First-principles data

We ran r2SCAN meta-GGA on Sc3ReO (space group R-3c) and found that its second-largest principal plasma energy ħω_p as a fraction of the largest is 0.90, its planar-surface αs is 42 %, its light transmittance τv of a layer of thickness 10 nm under daylight illumination is 26 %, its −ε1/ε2 at 633 nm is 0.14, its reflectivity R(λ = 633 nm) is 57 % and its absolute reflectance anisotropy between polarizations at 633 nm is 8 points. When ordered Mg0.25Zn0.75Se (space group P-43m) (temperature: 300) is calculated with DFT (PBEsol), the lattice thermal conductivity along the most conductive direction at 300 K from the Boltzmann transport equation with PBEsol is 11.79 W/m-K, the directionally averaged isotopically pure lattice thermal conductivity κ_lat at 300 K from the Boltzmann transport equation with the PBEsol functional is 12.27 W/m-K, the four-phonon scattering fraction for heat-carrying phonons at 300 K (BTE, PBEsol) is 16.3 %, the Λ50 (PBEsol phonon BTE, 300 K) is 159.3 nm, the a-axis lattice thermal conductivity at 300 K (BTE, PBEsol) is 11.79 W/m-K and the lattice thermal conductivity along the b axis at 300 K from the Boltzmann transport equation with PBEsol is 11.79 W/m-K. When BeZnSi2P4 (space group I-42m) is calculated with HSE06 hybrid DFT, the atomic volume is 18 Å³ per atom. We ran r2SCAN meta-GGA on CeMgAg (space group P-62m) and found that its ΔHf is -0.2 eV/atom. We ran the bands' velocities (r²SCAN, with PBEsol's spin-orbit correction) on Au3Cd (space group Pm-3m) and found that its plasma frequency ωp (r²SCAN, with any spin-orbit correction) is 8.28 eV. We ran HSE06 hybrid DFT on ordered Hg0.75Zn0.25Te (space group I-42m) and found that its calculated minimum direct energy gap is 0.40 eV, its calculated density is 7.28 g/cm³ and its energy above the convex hull of competing phases is 5 meV atom⁻¹. We ran r²SCAN+rVV10 on RbNi4As3(001) (space group P4/mmm) (spin-restricted) and found that its surface energy γ is 0.5 J/m2. We ran r²SCAN+U on CsNiFeF6 (space group Imma) and found that its atomic volume is 16 Å³ per atom.